Simulation summary

We ran r²SCAN on GeBiTe₃ (space group P3̄1m, No. 162) (remark: doubtful: it includes the strain energy of another functional's geometry) and found that its enthalpy of formation is -0.20 eV atom⁻¹.
When the (100) surface of Ta₅Mo (space group C2/m, No. 12) (4.9 Å thin film) is calculated with HSE06 (remark: doubtful), the E_vac − EF is 3.67 eV.
When Pt substituting for Ni (Pt_Ni) in CdI2-type NiO₂ (1 of 9 replaced) is calculated with mBEEF, the computed width of the largest electronic gap close to EF is 1.183 eV and the computed energy gap between occupied and unoccupied states is 1.183 eV.
When the (100) surface of Ag₂InBS₄ (space group I4̄, No. 82) (13.9 Å thin film) is calculated with HSE06, the computed direct gap Eg,dir is 2.370 eV.